| compound | symmetry | theory | r2SCAN-calculated lowest optical vibrational frequency at Γ (minus sign for imaginary modes) [cm⁻¹] | r2SCAN maximum zone-center phonon frequency without the nonanalytic correction [cm⁻¹] | min. cell-doubling phonon freq. (r2SCAN, imaginary as negative) [cm⁻¹] | largest imaginary phonon frequency (r2SCAN, given as negative, 0 if none) [cm⁻¹] | upper limit of the r2SCAN phonon spectrum [cm⁻¹] |
|---|---|---|---|---|---|---|---|
| Be15 Cu8 Ga8 Sn1 Te32 | P-4, No. 81 | r²SCAN, harmonic | -17 | 469 | -17 | -17 | 470 |